With WC, we obtain for titanium(IV) oxide (space group C222₁) a calculated largest spacing between adjacent energy levels near the Fermi level of 3.095 eV and a calculated energy gap between occupied and unoccupied states of 3.095 eV. Experimentally, TiO2 (anatase, I41/amd) has a band gap of 3.2 eV (bulk value).
Calculations on a neutral sulfur monovacancy (VS) (site 3 of 4) in GeSb₂S₄ (space group R3m) (vs. pure elements, 28 atoms/cell) with PET-MAD-S 1.6 (machine-learned potential) (remark: doubtful: it includes the strain energy of another functional's geometry) yield an E_f of 1.42 eV.
With r2SCAN meta-GGA, we obtain for a tungsten atom occupying a niobium lattice site (WNb) in ZrNbC₂ (space group R3̄m) (1 of 7 replaced) a cell parameter a of 3.233 Å, a cell parameter along the c axis of 15.90 Å, an average distance from the dopant site to its 6 nearest neighbors of 2.224 Å and a ΔV/V (per-atom volumes) of -0.735 %.
Calculations on the (112̄0) face of FePdSi₄ (space group R3̄m) (5.6 Å thick film) with GGA-PBEsol yield a γ_surf of 1.58 J/m2.
Calculations on BaZn₂Ga₂ (space group P4/nmm) with GGA-PBE yield a near-Fermi-level density of states (DOS, window half-width ≈ 0.2 eV) of 0.473 states/eV per atom.
With GGA-PBEsol, we obtain for Au5Sb (space group R32) a cell parameter a of 5.212 Å and a cell parameter along the c axis of 13.88 Å.
With DFT-LDA, we obtain for NaLaZn₃CdP₄ (space group Pm) (remark: doubtful: it includes the strain energy of another functional's geometry) a ΔE_mix vs. P2/m NaLaCd₄P₄ and P2/m NaLaZn₄P₄ of 25.41 meV per atom.
Calculations on the (0 1 0) face of TaNb (space group Cmmm) (7.0 Å thick film) with PET-OMAD-S (machine-learned potential) yield a γ_surf of 2.30 J/m2.
With rigid-ion Morse (force field), we obtain for SrCaTiSnO6 (space group Pmmm) (remark: doubtful: the cell and its end members may not have kept one structure) a ΔE_mix vs. P4/mmm Sr₂TiSnO₆ and P4/mmm Ca₂TiSnO₆ of 2.238 meV per atom.
With DFT-LDA, we obtain for the (0 0 1) face of CrB-type nickel monoboride (4.5 Å thick film) (remark: doubtful: it includes the strain energy of another functional's geometry) a γ_surf of 3.02 J/m2.
Calculations on the (112̄0) face of Ni₃CuSn₂ (space group P6̄m2) (6.5 Å thick film) with GGA-PBE yield a near-Fermi-level density of states (DOS, window half-width ≈ 0.2 eV) of 0.720 states/eV per atom.
With DFT-LDA, we obtain for the (0 0 1) face of B1 columbium carbide (13.4 Å thick film) a work function Φ of 4.02 eV. As measured, NbC (Fm-3m) has a work function of 4.02 eV (298 K).